Calculated properties

formula  symmetry  case  theory  remark  result
MoCoNi3Si7  R3m, no. 160  Sn_{Si} defect (site 5 of 7), substitution level 1/21  DFT-LDA  -  density of states within about 0.4 eV of the Fermi level 0.436 states/eV per atom
HfZrTi2Si8  Cm, no. 8  Mg_{Ti} defect, substitution level 1/4  GGA-PBE  -  lattice constant a 7.313 Å; lattice constant b 7.270 Å; lattice constant c 7.342 Å; mean distance from the doped site to its 10 nearest neighbours 2.736 Å; change in volume per atom 1.666 %
ordered In0.2Ga0.8P  R3m, no. 160  -  GGA-PBEsol  -  volume 21.1 Å³/atom
ordered Sc0.75In0.25N  Pmmm, no. 47  O_{N} defect (site 3 of 5), substitution level 1/16  r²SCAN  -  substitution energy -2.73 eV
LaYGeI2  R3m, no. 160  -  revPBE  doubtful: the gap is so narrow that the bands may be inverted  electron effective mass 0.34 m_e
HfMoN2  P-6m2, no. 187  Zr_{Hf} defect, 11.1% Zr-doped  GGA-PBEsol  -  lattice constant a 2.976 Å; lattice constant c 5.503 Å; mean distance from the doped site to its 6 nearest neighbours 2.275 Å; change in volume per atom 0.177 %
nickel arsenide  Cm, no. 8  Zn_{As} defect (site 2 of 2), substitution level 1/18  GGA-PBEsol  -  lattice constant a 6.192 Å; lattice constant b 10.73 Å; lattice constant c 4.980 Å; mean distance from the doped site to its 6 nearest neighbours 2.539 Å; change in volume per atom -0.457 %
Zr2N  P42/mnm, no. 136  (100)-oriented surface, 5.4-Å-thick slab  GGA-PBEsol  -  surface energy 2.49 J/m2
ordered Cd0.5Hg0.5S  Cm, no. 8  -  SCAN  -  theoretical widest gap near the Fermi level 0.617 eV; theoretical gap between filled and empty levels 0.617 eV
MgZnO2  Cmmm  (010) surface, 7.9 Å film  GGA-PBE  -  surface energy 3.04 J/m2
HfSSe  -  S_{Se}^{×} defect in a sheet, supercell size: 36 atoms  r²SCAN  -  electron affinity 5.07 eV
Ga5AlSb6  P3m1, no. 156  Al_{i}^{×} defect, 36-atom cell, μi = μi(pure element)  r2SCAN+D4  doubtful: it includes the strain energy of another functional's geometry  formation energy 2.47 eV
CdGeI4  Pm, no. 6  2D form, number of layers: 3  PBE+D3  -  ionization potential 5.82 eV
sudburyite (palladium antimonide)  P63/mmc, no. 194  (10-10)-oriented surface, 10.7-Å-thick slab  GGA-PBE  -  surface energy 0.67 J/m2
yttrium scandate  R3c, no. 161  -  GGA-PBEsol  doubtful: it includes the strain energy of another functional's geometry  formation energy -3.62 eV/atom
Nb2RuPt  P4/mmm  (110) surface, 6.0 Å film  r²SCAN  -  work function 4.62 eV